First-principles data

When Al substituting for Ga (6-fold site) in LaNiGa3 (I4mm) (1 in 15) is calculated with r²SCAN, the lattice constant a is 4.279 Å, the unit-cell edge length c is 10.24 Å, the mean dopant–neighbour distance over the 2 closest atoms is 2.401 Å and the change in cell volume per atom is 0.069 %.

When Ba3Pb5O8 (I4mm) is calculated with HSE06+D3 (remark: doubtful: the cell and its end members may not have kept one structure), the ΔH_mix relative to PbO (P4/nmm) and BaO (P4/nmm) is -3.165 meV per atom.

We ran r²SCAN on the (100) CuIn2AsTe2 surface (I-4m2) (8.7 Å thick film) and found that its surface energy σ is 0.4 J/m².

When a neutral vacancy on the scandium sublattice (next to 12 Al, 1 Hf and 3 Sc) in Sc3HfAl8 (Cm) (36-site supercell, all Δμ = 0 relative to the elemental phases) is calculated with r2SCAN+SOC (remark: doubtful: it includes the strain energy of another functional's geometry), the formation energy is 2.9 eV.

We ran GGA-PBEsol on silver replacing germanium in LiNbO3-type ZnGeO3 (1 out of 8) and found that its net spin magnetization integrated over the cell is 1 μ_B and its maximum spin magnetic moment on a single atom is 0.348 μ_B.

We ran HSE on Pd2Sn2Te7Se (P1) and found that its D(E) averaged from about 0.4 eV below to about 0.4 eV above E_F is 0.339 states/eV per atom.

When the (11-20) surface of LaAu4AgGa2 (R-3m) (6.7 Å film) is calculated with r²SCAN, the surface energy σ is 0.8 J/m².

When a neutral vacancy on the germanium sublattice in Ti3Ta2Ge3 (P6_3/mcm) (cell size N_atoms = 32) is calculated with r²SCAN, the D(E) averaged from about 0.4 eV below to about 0.4 eV above E_F is 0.661 states/eV per atom.

When the (001) surface of BaIn4Bi2 (P42/mnm) (8.0 Å film) is calculated with r²SCAN, the D(E) averaged from about 0.2 eV below to about 0.2 eV above E_F is 0.353 states/eV per atom.

We ran SevenNet-0 (machine-learned potential) on the (100) MgSnP surface (P4/nmm) (13.1 Å thick film) and found that its surface energy σ is 0.4 J/m².

When a neutral Ir vacancy in ScIrBi (F-43m) (24-atom cell, from the pure elements) is calculated with r²SCAN, the formation energy is 0.9 eV.

We ran r2SCAN+D3(BJ) on TiSn2S2Se4 (C2/m) and found that its E_f is -0.7 eV per atom.

When the (10-10) surface of Ti3Cu4Ge2 (P-62m) (21.2 Å film) is calculated with r2SCAN+rVV10, the work function Φ is 3.8 eV.

We ran HSE on Cu3Au2Sn (C2) and found that its computed VBM–CBM gap is 0.0 eV.

When cadmium replacing copper (next to 1 Co, 1 Cu and 6 Sn) in CoAu2Cu3Sn6 (P3m1) (1 out of 9) is calculated with r²SCAN, the substitution energy E_sub is 0.4 eV.

We ran DFT-LDA on tungsten replacing rhenium in ReSTe (F-43m) (1 out of 16) (remark: doubtful: it includes the strain energy of another functional's geometry) and found that its substitution energy E_sub is -0.7 eV.

When a neutral zirconium-on-titanium antisite defect (site 2 of 3) in ordered Zr0.625Ti0.375N (P2/m) (32-site supercell, all Δμ = 0 relative to the elemental phases) is calculated with DFT-LDA (remark: doubtful: it includes the strain energy of another functional's geometry), the formation energy is -0.4 eV.

When the (11-20) ZrTa2NbN4 surface (P-6m2) (7.5 Å thick film) is calculated with HISS, the work function Φ is 4.1 eV.

We ran r²SCAN on the (001) Co4InO8 surface (F-43m) (4.1 Å thick film) and found that its IP is 5.9 eV.

When the (100) MnCo4Ni4 surface (I4/mmm) (14.8 Å thick film) is calculated with HSE12, the magnetization M is 1.7 μ_B/atom.

We ran r²SCAN on Ag substituting for Cu (site 3 of 5) in Pt7Cu5 (P4mm) (20% Ag) and found that its lattice constant a is 2.765 Å, its unit-cell edge length c is 22.27 Å, its mean dopant–neighbour distance over the 12 closest atoms is 2.843 Å and its change in cell volume per atom is 3.209 %.

We ran optB88-vdW on a neutral vacancy on the tantalum sublattice in TaMoS4 (P1) (cell size N_atoms = 36) and found that its D(E) averaged from about 0.4 eV below to about 0.4 eV above E_F is 0.504 states/eV per atom.

When the (110) Ni3Cu7 surface (C2/m) (10.2 Å thick film) is calculated with HSE, the D(E) averaged from about 0.2 eV below to about 0.2 eV above E_F is 0.299 states/eV per atom.

We ran PET-MAD-S 1.6 (machine-learned potential) on the (100) Cs2PbF2Cl2 surface (I4/mmm) (12.2 Å thick film) and found that its surface energy σ is 0.2 J/m².